Calculated properties

In experiments on InN (wurtzite, P63mc), the density is 6.88 g/cm³ (300 K). According to DFT (PBEsol), rock-salt InN (Fm-3m) has a lattice constant a of 4.641 Å, a density of 8.560 g/cm³ and a mean distance to the nearest neighbour of 2.320 Å.